Simulation summary

| formula | theory | result |
|---|---|---|
| CaAg(001) (Cmcm)/BAs(110) (F4̄3m) interface | r2SCAN+rVV10 | shortest distance across 2.33 Å; interface dipole -1.86 eV |
| GaP(110) (F4̄3m)/C(110) (Fd3̄m) interface, fit 2 | r2SCAN+rVV10 | shortest distance across 1.84 Å |
| Hf₂S(0001) (P6₃/mmc)/BN(0001) (P6₃/mmc) interface | r2SCAN+rVV10 | shortest distance across 2.41 Å; interface dipole 1.44 eV |
| HoTl(110) (Pm3̄m)/SrTa₂O₆(001) (Pnma) interface | r2SCAN+rVV10 | shortest distance across 2.24 Å; interface dipole 0.620 eV |
| I41/amd Sn(101) on Fm-3m MgO(100) | r2SCAN+rVV10 | shortest distance across 3.08 Å; interface dipole 0.676 eV |
| TaN(100) (Fm3̄m)/In₂Si₂O₇(010) (C2/m) interface, fit 2 | r2SCAN+rVV10 | shortest distance across 2.01 Å; interface dipole -0.697 eV |
| Pm-3m BaNbO3(110) on R-3 BaSnF6(01-12) | r2SCAN+rVV10 | shortest distance across 2.09 Å; interface dipole -0.909 eV |
| Fm-3m Al(110) on Fm-3m Li3Sb(110) | r2SCAN+rVV10 | shortest distance across 2.74 Å; interface dipole 0.537 eV |
| TiN(100) (Fm3̄m)/Sr₂TiO₄(001) (I4/mmm) interface | r2SCAN+rVV10 | shortest distance across 1.91 Å; interface dipole 1.36 eV |
| ScNi₂(111) (Fd3̄m)/CaO(100) (Fm3̄m) interface, fit 2 | r2SCAN+rVV10 | shortest distance across 2.10 Å; interface dipole 2.58 eV |
| Fm-3m Pd(110) on Ia-3 Mg3P2(110) | r2SCAN+rVV10 | shortest distance across 2.21 Å; interface dipole 0.973 eV |
| RbErO₂(101̄4) (R3̄m)/C(110) (Fd3̄m) interface | r2SCAN+rVV10 | shortest distance across 1.45 Å |
| Au(111) (Fm3̄m)/GaSb(111)B (F4̄3m) interface, fit 2 | r2SCAN+rVV10 | shortest distance across 2.52 Å; interface dipole 0.131 eV |
| Pt(111) (Fm3̄m)/ZnTe(111)A (F4̄3m) interface, fit 4 | r2SCAN+rVV10 | shortest distance across 2.50 Å; interface dipole 0.806 eV |
| Zr(101̄1) (P6₃/mmc)/MgO(100) (Fm3̄m) interface | r2SCAN+rVV10 | shortest distance across 2.29 Å; interface dipole 2.20 eV |
| Cu₃Al(100) (Pmmn)/HfO₂(101̄) (P2₁/c) interface | r2SCAN+rVV10 | shortest distance across 1.83 Å; interface dipole 1.17 eV |
| SrCl₂(111) (Fm3̄m)/GeO₂(101̄0) (P3₁21) interface | r2SCAN+rVV10 | shortest distance across 2.17 Å; interface dipole -0.413 eV |
| Si(111) (Fd3̄m)/Bi₁₂SiO₂₀(110) (I23) interface | r2SCAN+rVV10 | shortest distance across 1.65 Å |
| Fm-3m TiN(100) on Fd-3m Ge(100) | r2SCAN+rVV10 | shortest distance across 2.65 Å; interface dipole -1.88 eV |
| HfC(100) (Fm3̄m)/AlGaN₂(010) (Pmc2₁) [wurtzite (10-10)] interface | r2SCAN+rVV10 | shortest distance across 2.26 Å; interface dipole -0.574 eV |
| TiN(100) (Fm3̄m)/CaS(100) (Fm3̄m) interface | r2SCAN+rVV10 | shortest distance across 2.88 Å; interface dipole 0.0815 eV |
| Pm-3m RuAl(100) on Fm-3m SrS(100) | r2SCAN+rVV10 | shortest distance across 2.63 Å; interface dipole 1.85 eV |
| P4/mbm Hf3Si2(110) on C2/m MgV2O6(201) | r2SCAN+rVV10 | shortest distance across 2.04 Å; interface dipole -1.81 eV |
| P4/mmm TiAl(110) on I4/mmm SnF4(001) | r2SCAN+rVV10 | shortest distance across 1.79 Å; interface dipole -2.72 eV |